Calculated properties

Calculations on MgPtB$_{2}$O$_{6}$ (R$\bar{3}$) with DFT (r2SCAN) yield a largest ω$_{LO}$ among the polar modes of 1382 cm⁻¹.

Calculations on LaNbO4 (P2/c) with DFT (r2SCAN) yield a static k value of 18. In the lab, LaNbO4 (C2/c) shows a static permittivity of 19.3 (microwave dielectric ceramic).

With DFT (r2SCAN), we obtain for UBa$_{2}$Na$_{2}$O$_{2}$S$_{4}$ (P$\bar{1}$) (at 300 K) a κ$_{L}$ along a of 0.99 W/m-K, a lattice contribution to the b-axis thermal conductivity of 0.84 W/m-K and a phonon thermal conductivity parallel to c of 0.95 W/m-K.

Calculations on BaFeSi4O10 (P4/ncc) with hybrid DFT (HSE06) yield an ε$_{∞}$ of 2.56, a refractive index of 1.60, an optical birefringence of 0.009, a below-gap reflectance of 0.053 and an α$_{el}$ of 18.8 Å³ per formula unit. In experiments on it, the refractive index is 1.617 (gillespite, at 589 nm, along c, synthetic) and the size of the birefringence is 0.002 (gillespite, single crystal, at 589 nm).

With DFT (r2SCAN), we obtain for Be$_{2}$SrN$_{2}$ (I4/mcm) (at 300 K) a lattice thermal conductivity of 16 W/m-K, a lattice thermal conductivity without isotope scattering of 16 W/m-K, a lattice thermal conductivity of a polycrystal with 100 nm grains of 11 W/m-K, a lattice thermal diffusivity α$_{L}$ of 7.1 mm²/s, a ρc_v of 2.18 MJ/(m³ K) and an anharmonic phonon linewidth as a percentage of phonon frequency (weighted by heat capacity) of 1.2.

With DFT (r2SCAN), we obtain for Ga$_{3}$Cs (I$\bar{4}$m2) (remark: without LO-TO splitting) a top zone-centre optical mode of 247 cm⁻¹.

With DFT (r2SCAN), we obtain for monoclinic PrTm3S6 (#11) a Tm–S nearest-neighbor distance of 2.62 Å and a Pr–S nearest-neighbor distance of 2.91 Å.

With DFT (r2SCAN), we obtain for CsNdP4O12 (P21) a phonon free energy at 50 K of 92 meV atom⁻¹, a phonon free energy at 100 K of 90 meV atom⁻¹, a phonon free energy at 200 K of 79 meV atom⁻¹, a phonon free energy at 298 K of 63 meV atom⁻¹, a phonon free energy at 600 K of -20 meV atom⁻¹ and a phonon free energy at 1000 K of -180 meV atom⁻¹.

Calculations on ScZn$_{2}$BiO$_{6}$ (R3) with DFT (r2SCAN) yield a Bi c-axis RMS displacement at 298 K of 0.063 Å, an rms displacement of Bi perpendicular to c at 298 K of 0.059 Å, a Zn c-axis RMS displacement at 298 K of 0.104 Å, an rms displacement of Zn perpendicular to c at 298 K of 0.080 Å, a Sc c-axis RMS displacement at 298 K of 0.071 Å and an rms displacement of Sc perpendicular to c at 298 K of 0.068 Å.

With DFT (r2SCAN), we obtain for BaCa$_{2}$C$_{2}$O$_{6}$F$_{2}$ (Cmcm) a static k value of 8.

Calculations on HfSc$_{2}$MgS$_{6}$ (R3) with DFT (r2SCAN) yield a maximum longitudinal piezoelectric stress coefficient of 0.33 C/m2, a maximum longitudinal piezoelectric coefficient d$_{33}$* of 2.9 pC/N, a highest piezoelectric d constant for shear deformation of 5.0 pC/N, an unsigned hydrostatic piezo coefficient d$_{h}$ of 2.8 pC/N, a largest longitudinal piezoelectric voltage constant of 15.8 mV m/N and a maximum piezoelectric coupling k² for the thickness mode of 0.4 %.

With r2SCAN+rVV10, we obtain for FeRbS$_{2}$ (C2/c) an rms vibrational amplitude of rubidium along a single axis at T = 298 K of 0.151 Å, an rms vibrational amplitude of iron along a single axis at T = 298 K of 0.118 Å and an rms vibrational amplitude of sulfur along a single axis at T = 298 K of 0.135 Å.

Calculations on hole carriers in InCd$_{2}$AgS$_{4}$ (I$\bar{4}$2m) with r2SCAN + spin-orbit coupling (remark: The undoped crystal's own electrons and holes change the coefficient by 10 μV/K or more up to 10¹⁸ per cm³ at 900 K, and the second set's often at heavier doping and lower temperature too. Those values hang on the gap, and on giving electrons and holes the same relaxation time. r2SCAN usually makes a gap too narrow. HSE06 gives these bands a gap of 1.77 eV) yield a thermoelectric power at 600 K and a carrier density of 1e+18 cm⁻³ of 679 μV K⁻¹, a thermoelectric power at 600 K and a carrier density of 1e+19 cm⁻³ of 481 μV K⁻¹, a thermoelectric power at 600 K and a carrier density of 1e+20 cm⁻³ of 293 μV K⁻¹ and a thermoelectric power at 600 K and a carrier density of 1e+21 cm⁻³ of 136 μV K⁻¹.

Calculations on Ba2ZnSb2 (Ibam) with r2SCAN+rVV10 yield an rms vibrational amplitude of barium along a single axis at T = 298 K of 0.115 Å, an rms vibrational amplitude of zinc along a single axis at T = 298 K of 0.115 Å and an rms vibrational amplitude of antimony along a single axis at T = 298 K of 0.107 Å.

With HSE06 + spin-orbit coupling, we obtain for conduction-band electrons in ZrHfCa$_{2}$O$_{6}$ (P2$_{1}$/c) a thermoelectric power at 900 K and a carrier density of 1e+18 cm⁻³ of -714 μV K⁻¹, a thermoelectric power at 900 K and a carrier density of 1e+19 cm⁻³ of -517 μV K⁻¹, a thermoelectric power at 900 K and a carrier density of 1e+20 cm⁻³ of -326 μV K⁻¹ and a thermoelectric power at 900 K and a carrier density of 1e+21 cm⁻³ of -167 μV K⁻¹.

With r2SCAN+rVV10 and r2SCAN, we obtain for TaCu$_{2}$KSe$_{4}$ (Ama2) a second-order elastic constant C$_{44}$ of 9.7 GPa, a second-order elastic constant C$_{55}$ of 9.5 GPa and a second-order elastic constant C$_{66}$ of 7.5 GPa.